r2SCAN meta-GGA predicts that the (001) surface plane of layered perovskite Sr2RuO4 (O-terminated, with Sr beneath) has a scalar surface stress ½ Tr f (positive if tensile) of 1.3 N/m.
r2SCAN meta-GGA predicts that the (111) surface plane of antiperovskite Sc3InN (Pm-3m, cubic) (terminated by a half layer of N, with Sc3In beneath) has a scalar surface stress ½ Tr f (positive if tensile) of 0.4 N/m.
r2SCAN meta-GGA gives the (11-1) surface plane of monoclinic BaCoN3 (C2/m, monoclinic) (N-terminated, with N and N beneath) a scalar surface stress ½ Tr f (positive if tensile) of -0.2 N/m.
r2SCAN meta-GGA predicts that the (10-12) surface plane of hexagonal SrPdP (P6_3/mmc, hexagonal) (PdP-terminated, with 2 Sr beneath) has a scalar surface stress ½ Tr f (positive if tensile) of 0.4 N/m.
r2SCAN+rVV10 predicts that the (100) surface plane of orthorhombic Eu2CdAs2 (Cmc2_1, orthorhombic) (Eu2CdAs2-terminated, with Eu2CdAs2 beneath) has a scalar surface stress ½ Tr f (positive if tensile) of 0.3 N/m.
r2SCAN meta-GGA predicts that the (311) surface plane of cubic Laves phase GdRh2 (terminated by a half layer of Rh, with Gd beneath) has a scalar surface stress ½ Tr f (positive if tensile) of 2.3 N/m.
r2SCAN meta-GGA gives the (0001) surface plane of rhombohedral Ba4SrCa8 (R-3m, rhombohedral) (Ba-terminated, with Ca and Ca beneath) a scalar surface stress ½ Tr f (positive if tensile) of 0.5 N/m.
r2SCAN+rVV10 gives the (010) surface plane of orthorhombic La2CuScTe5 (Cmc2_1, orthorhombic) (Te-terminated, with ScTe beneath) a scalar surface stress ½ Tr f (positive if tensile) of 1.8 N/m.
r2SCAN+rVV10 gives the (010) surface plane of orthorhombic CaBi2 (Cmcm, orthorhombic) (Bi-terminated, with Ca beneath) a scalar surface stress ½ Tr f (positive if tensile) of 0.4 N/m.
r2SCAN meta-GGA predicts that the (001) surface plane of tetragonal Ba3GeO5 (P4/ncc, tetragonal) (terminated by a half layer of Ba, with O beneath) has a scalar surface stress ½ Tr f (positive if tensile) of 0.1 N/m.
r2SCAN meta-GGA gives the (010) surface plane of triclinic CoNi7Si8 (P-1, triclinic) (Si-terminated, with Ni, Si, Ni, Ni, Si and Co beneath) a scalar surface stress ½ Tr f (positive if tensile) of 1.0 N/m.
r2SCAN meta-GGA gives the (110) surface plane of inverse Heusler Mn2RhGa (Mn2RhGa-terminated, with Mn2RhGa beneath) a scalar surface stress ½ Tr f (positive if tensile) of 1.9 N/m.
r2SCAN meta-GGA gives the (001) surface plane of triclinic BaCa2Si3O9 (P-1, triclinic) (O-terminated, with 2 O beneath) a scalar surface stress ½ Tr f (positive if tensile) of 0.8 N/m.
r2SCAN meta-GGA gives the (100) surface plane of orthorhombic YCuS2 (Pnma, orthorhombic) (S-terminated, with Y beneath) a scalar surface stress ½ Tr f (positive if tensile) of 0.3 N/m.
r2SCAN meta-GGA gives the (101) surface plane of orthorhombic UPdGe (Pnma, orthorhombic) (PdGe-terminated, with U2PdGe beneath) a scalar surface stress ½ Tr f (positive if tensile) of 1.5 N/m.
r2SCAN+rVV10 gives the (110) surface plane of monoclinic In2Sn2S3 (C2/c, monoclinic) (In-terminated, with S beneath) a scalar surface stress ½ Tr f (positive if tensile) of -0.1 N/m.
r2SCAN meta-GGA predicts that the (10-11) surface plane of rhombohedral Sr3Ag2Al7 (R-3m, rhombohedral) (terminated by a half layer of Sr, with Al, Sr and Ag beneath) has a scalar surface stress ½ Tr f (positive if tensile) of 1.0 N/m.
r2SCAN+rVV10 gives the (100) surface plane of monoclinic C14H14Cl2N4Zn (P2_1, monoclinic) (terminated by H (out of CH2), with H (out of NH), H, a half layer of C, C, N (out of NH), Cl, CH (out of CH2) and CH3 beneath) a scalar surface stress ½ Tr f (positive if tensile) of 0.0 N/m.
r2SCAN meta-GGA gives the (10-10) surface plane of hexagonal BaSn3 (P6_3/mmc, hexagonal) (Ba-terminated, with Sn beneath) a scalar surface stress ½ Tr f (positive if tensile) of 0.2 N/m.
r2SCAN meta-GGA gives the (100) surface plane of orthorhombic YCo2Si (Cmcm, orthorhombic) (YCo2Si-terminated, with YCo2Si beneath) a scalar surface stress ½ Tr f (positive if tensile) of 0.7 N/m.
r2SCAN meta-GGA predicts that the (010) surface of Ba4Ti3O10 (Fmm2) (ending in BaO over TiO2) has a scalar surface stress ½ Tr f (positive if tensile) of 1.3 N/m.
r2SCAN+rVV10 predicts that the (100) surface of GeSb2Te4 (Pbam) (ending in Sb over Te and Te) has a scalar surface stress ½ Tr f (positive if tensile) of 0.2 N/m.
r2SCAN meta-GGA gives the (100) surface plane of pseudocubic Si3P4 (P-43m, cubic) (terminated by a half layer of Si, with 2 P beneath) a scalar surface stress ½ Tr f (positive if tensile) of 0.8 N/m.
r2SCAN meta-GGA predicts that the (100) surface plane of cubic PtHg4 (Im-3m, cubic) (terminated by a half layer of Pt, with 4 Hg beneath) has a scalar surface stress ½ Tr f (positive if tensile) of 0.0 N/m.